{"formula": "bixbyite In2O3", "case": "Au(In) defect, charge +1, spin 1/2, on the In site with 6 O at a mean 2.18 Å, about Ci symmetry, nucleus: Au with 6 O at 2.03 to 2.27 Å, part of the defect and with the most spin", "xc": "PBEsol on HSE06 geometries", "remark": "transition-metal guests' couplings missed their lab check; this charge is never the stable one; the orbital term is left out, and may be large", "¹⁹⁷Au isotropic hyperfine coupling constant [MHz]": -1.32, "¹⁹⁷Au hyperfine anisotropy parameter (A∥ − a_iso)/2 [MHz]": 15.6}
{"formula": "wurtzite GaN", "sg": "P63mc, No. 186", "case": "Au(Ga) defect, charge -1, spin 1/2, about C3v symmetry, nucleus: Au with 4 N at 2.15 to 2.22 Å, part of the defect and with the most spin", "xc": "r²SCAN on HSE06 geometries", "remark": "transition-metal guests' couplings missed their lab check; the orbital term is left out, and may be large", "¹⁹⁷Au isotropic hyperfine coupling constant [MHz]": -91.3, "¹⁹⁷Au hyperfine anisotropy parameter (A∥ − a_iso)/2 [MHz]": 24.9}
{"formula": "zinc-blende SiGe", "sg": "F-43m", "case": "Au on Si's site, an ordered alloy, charge +1, spin 1, about C1 symmetry, nucleus: Au with 4 Ge at 2.49 to 2.53 Å, part of the defect and with the most spin", "xc": "DD-PBE0 on HSE06 geometries", "remark": "transition-metal guests' couplings missed their lab check; the ground state is unsure; the orbital term is left out, and may be large", "¹⁹⁷Au isotropic hyperfine coupling constant [MHz]": -23.6, "¹⁹⁷Au hyperfine anisotropy parameter (A∥ − a_iso)/2 [MHz]": -6.59}